Computed values

| Crystal | Symmetry | Case | Method | Remark | Result |
|---|---|---|---|---|---|
| clean InN(0001)-2×2 with In adatoms | - | reaction SiH2Cl2(g) → SiH2Cl* + Cl* (dissociative adsorption; SiH2Cl goes to the In adatom and Cl to the In rest atom) at an adatom and the nearest rest atom (bare In and bare In), 1.30 nm² cell | RPBE//r2SCAN+rVV10 | not checked against measurements; its electronic state is in doubt; the path was followed in a higher electronic state | reaction energy (from the separated reactants to the product) -0.65 eV |
| amorphous InGaZnO_x (In/Ga/Zn molar ratio 2/3/1) | - | Ga atom (bonded to 4 O; 3.56 Å from the defect) at an O vacancy holding two H (charge +2; as one H on metal and a hydroxyl; the missing O was bonded to 1 In and 2 Ga; nearest metals Ga at 1.9 Å, In at 1.9 Å, Ga at 3.1 Å, Ga at 3.2 Å and Ga at 3.6 Å) | r²SCAN | such values missed their lab check; a learned potential made the glass; includes a lasting rearrangement of the glass | quadrupole coupling C_Q of ⁷¹Ga -17.6 MHz; field-gradient asymmetry η 0.43 |
| clean Si(001)-2×1 at an in-plane strain of +1.5% | - | neutral Bi atom on Si's site, 2.44 nm² simulation cell | r2SCAN+rVV10 | this method missed its lab check; the reference's carrier lies at the surface, so it depends on that one's depth | segregation energy from the ninth atomic layer to the top atomic layer (negative if favourable) -2.14 eV; segregation energy from the ninth atomic layer to the second atomic layer (negative if favourable) -0.61 eV; segregation energy from the ninth atomic layer to the third atomic layer (between the dimer rows) (negative if favourable) -0.49 eV; segregation energy from the ninth atomic layer to the third atomic layer (under a dimer row) (negative if favourable) -0.17 eV; segregation energy from the ninth atomic layer to the fourth atomic layer (between the dimer rows) (negative if favourable) -0.42 eV; segregation energy from the ninth atomic layer to the fourth atomic layer (under a dimer row) (negative if favourable) -0.34 eV |
| a-Ga-Zn-O (cation ratio Ga:Zn = 2:1) | - | Ga atom (bonded to 4 O; 3.21 Å from the defect) at an O vacancy holding one H (charge -1; as H on metal; the missing O was bonded to 2 Ga and 1 Zn; nearest metals Ga at 1.4 Å, Zn at 1.8 Å, Ga at 2.2 Å, Ga at 3.1 Å and Ga at 3.2 Å) | r²SCAN | not checked against measurements; a learned potential made the glass; metals trap two of the electrons; without the cell's charged background, about 0.2 eV higher per unit of positive charge; with the core hole its sign may differ | initial-state Ga 1s binding-energy shift (relative to its element's mean in the defect-free film) 0.48 eV; initial-state Ga 1s binding-energy shift (relative to the same atom without the defect) -0.10 eV |
| O vacancy with 2 La in place of 2 Hf beside it near the interface of amorphous HfO2 on monolayer WSe2 | - | z = 2.0 Å into amorphous HfO₂, with z = 0 at interface 1 | HSE06+D3(BJ) | one site in one model; the defect moves or rebonds away from this site; includes a wider rearrangement of the stack; a lower structure may be missing; a hybrid's energy for a metal is a doubtful reference; not checked against measurements | passivation reaction energy (negative if exothermic) exchanging atoms with double hcp La and hcp Hf (Fermi level at mid-gap of monolayer WSe2) 0.01 eV |
| H-terminated Si₀.₅Ge₀.₅(100)-(2×1) (one H per dimer atom) after addition of 2.4 HCl per nm² | - | recoil ejection of GeH2 from the surface, surface-normal impulse toward the vacuum on all of GeH₂, linked to the slab by 2 Ge–Si bonds, its Ge located 3.18 Å below the uppermost atom, 1.22 nm² cell at 0 K | r2SCAN molecular dynamics | not checked against measurements | outward kinetic energy left to the GeH2 once it has escaped (estimated after a recoil of 6.415 eV) 0.15 eV; outward kinetic energy left to the GeH2 once it has escaped (estimated after a recoil of 6.768 eV) 0.42 eV |
| Be-doped 4H-SiC (P6₃mc, 1.56% of Si sites substituted, 7.6×10²⁰ cm⁻³) | - | periodically repeated neutral dopants, h site coordinated by 4 C, r2SCAN lattice constants of the pristine host, site symmetry 3m, no SOC | HSE06 on r2SCAN geometries | not checked against measurements; another form is close in energy, and other methods may prefer it; its carriers are neither clearly free nor bound; the valence band edge is ill-defined | shift on doping of the lowest level into which the valence band edge splits (minority spin) -0.112 eV; spectral weight of the lowest level into which the valence band edge splits (minority spin) 67 %; shift on doping of the second-lowest level into which the valence band edge splits (minority spin) 0.722 eV; spectral weight of the second-lowest level into which the valence band edge splits (minority spin) 31 % |
| Pbcn ZrO₂ (100) slab in vacuum (6 cation layers) | - | 1 adsorbed HF per face per 29 Å² surface unit cell, indices based on a 5.0 × 5.6 × 5.2 Å unit cell | r2SCAN+rVV10 | not checked against measurements; the Pbcn crystal isn't quite a minimum | mean bond length in cation layer 1 (counted from the surface, mean of both faces) 2.087 Å; mean bond length in cation layer 2 (counted from the surface, mean of both faces) 2.132 Å; mean bond length in cation layer 3 (counted from the surface, mean of both faces) 2.123 Å |
| Ga(C₂H₄NO₂)₂(H₂O)₂+ + C₂H₄NO₂- = Ga(C₂H₄NO₂)₃ + 2 H₂O (in aqueous solution) | - | ligand, in any protonation state: glycinate | ωB97M-V/SMD//B3LYP-D4 with no outer waters | this method missed its lab check; the method's mean absolute error on like measurements is 9.3 log units | log10 of the binding constant at 25 °C 17.0; standard Gibbs energy of reaction at 25 °C -97.0 kJ/mol |
| InGaZnO4 | P2/m | interstitial O next to interstitial O, with its cations ordered, net spin 0 μB at charge 0 and 1 μB at charge -1, in a metastable form at charge 0 | DD-r2SCAN | a lower electronic state was found; it has rearranged away from the named sites; one charge is never the lowest (negative U); the pair isn't bound at some charges; one vibration describes it poorly; from an extrapolated curve; such values missed their lab check | Huang Rhys factor (charge -1, from the geometry of charge 0) 120 |
| Ge(OH)₃-OSiH₃ + F⁻(aq) (Ge–O cleavage, SiGe oxide cluster model) | - | no additional explicit H2O molecules, 1 mol/L etchant, associative route | ωB97M-V/SMD//B3LYP-D4 | this method missed its lab check; with so few waters the barrier may be far off | Gibbs energy barrier at 25 °C (largest rise from the reactants or any minimum reached first) 72.5 kJ/mol; log10 of the Eyring rate per bond in s⁻¹ (25 °C, 1 mol/L of etchant) 0.1 |
| cubic GaP | - | substitutional Cd impurity at the Ga site adjacent to a substitutional Cd impurity at the Ga site, charge -1, spin 1/2, about C2v symmetry, nucleus: P with 3 Ga at 2.33 to 2.35 Å and 1 Cd at 2.53 Å, 3.92 Å from the atom with the most spin, mean of 2 alike | DD-PBE0 on HSE06 geometries | the isotropic part lacks core polarization | isotropic ³¹P hyperfine coupling a 61.5 MHz; axial ³¹P hyperfine coupling b (A∥ = a + 2b) 45.6 MHz |